Simulation summary

We ran DFT-r2SCAN on zirconium monotelluride(11-20) surface (space group P-6m2, #187) and found that its E_surf is 1.10 J/m².
When barium carbide(111) surface (space group C2/c, #15) is calculated with DFT-r2SCAN, the E_surf is 0.35 J/m².
We ran r2SCAN+rVV10 on Cs2Te3(130) surface (space group Cmc2_1, #36) and found that its E_surf is 0.28 J/m².
We ran DFT-r2SCAN on double perovskite Ca2AlNbO6(10-1) surface and found that its E_surf is 1.52 J/m².
When LiNb2O5(110) surface (space group Cmcm, #63) is calculated with DFT-r2SCAN, the E_surf is 0.85 J/m².
We ran DFT-r2SCAN on TbCdSn(11-21) surface (space group P6_3/mmc, #194) and found that its E_surf is 1.03 J/m².
When Sc12Ni6Si(100) surface (space group Im-3, #204) is calculated with DFT-r2SCAN, the E_surf is 1.46 J/m².
When the (331) surface of Ti2NbSn (space group Fm-3m) is calculated with DFT-PBEsol, the E_surf is 2.07 J/m².
We ran DFT-r2SCAN on Mn6CoOs(311) surface (space group Cmmm, #65) and found that its E_surf is 2.29 J/m².
We ran DFT-r2SCAN on Ac3N2(0001) surface (space group R-3m, #166) and found that its E_surf is 0.52 J/m².
When PrRhIn4(110) surface (space group Cmcm, #63) is calculated with r2SCAN+rVV10, the E_surf is 1.26 J/m².
When SrPdIn2(170) surface (space group Cmcm, #63) is calculated with DFT-r2SCAN, the E_surf is 0.73 J/m².
We ran DFT-r2SCAN on Sc2MgZn3(112) surface (space group P4/mmm, #123) and found that its E_surf is 1.34 J/m².
We ran DFT-r2SCAN on the (100) surface of Nb5Cu4Si4 (space group I4/m) and found that its E_surf is 2.32 J/m².
When Zr4FePt(101) surface (space group I422, #97) is calculated with DFT-r2SCAN, the E_surf is 1.85 J/m².
When the (013) surface of MnFe4 (space group Fmmm) is calculated with DFT-r2SCAN, the E_surf is 2.12 J/m².